Computed values

PBEsol at r2SCAN's lattice gives the hafnium–silicon complex (Hf_Si–Si_N) in β-trisilicon tetranitride (charge +4, Cs symmetry) (remark: further local modes may be missing) a length of the shortest Si–N bond at the defect center of 1.669 angstrom.
r2SCAN+rVV10 gives a Si atom (bonded to 4 N) of gaseous tetrakis(dimethylamino)silane (Si(NMe2)4) (isolated molecule) an interatomic distance between bonded Si and N atoms of 1.72 angstrom.